Simulation summary

Q: What does PBE+D3(BJ) give for cubic Al<sub>3</sub>BAs<sub>4</sub> [P-43m, cubic] (remark: doubtful)?
A: The mean electronic relative permittivity is 10.98.

When unstrained CdS (P63mc) is measured, the refractive index is 2.5 (average index). When unstrained CdS (wurtzite, P63mc) is measured, the electronic permittivity is 5.2 (298 K).
Q: What does GGA-PBEsol give for wurtzite cadmium sulfide (+1.2% biaxial strain parallel to (11-20)) (remark: doubtful)?
A: The mean electronic relative permittivity is 6.304 and the long-wavelength refractive index (mean over directions) is 2.511.